DFT results

DFT-LDA gives CdSnSeTe (space group R3m) a lowest optical phonon at the zone centre (negative if imaginary) of 68.61 cm⁻¹.

r²SCAN predicts that ordered GeSe0.4Te0.6 (space group R-3m) (pressurized to 1.5 GPa) has a change in volume of -2.494 %.

SCAN gives Al2B2N3P (space group Pmm2) (pressurized to 0.5 GPa) (remark: doubtful) a hole mass (harmonic mean over directions) of 0.971 m_e.

GGA-PBEsol gives TiGeN2O (space group Cm) ([001], [010] shear strain component = +3%) a calculated smallest direct gap of 2.103 eV.

GGA-PBE gives OsFeSr2O6 (space group Fm-3m) a spin polarisation near the Fermi level of 41.56 % and a largest spin moment on one atom of 3.648 μB.

GW (G0W0 from PBEsol) predicts that Mg2SnGeO6 (space group R3) has a calculated band gap of 4.93 eV.

PET-OMat-S (machine-learned potential) predicts that Ge3Si3N8 (space group R3) has a formation energy of -0.54 eV per atom.

rSCAN predicts that NbZrCSi (space group R3m) (lattice parameters set to TiNbCSi values) has a density of states within about 0.2 eV of the Fermi level of 0.564 states/eV per atom and a mean Fermi velocity of 4.442 10⁵ m/s.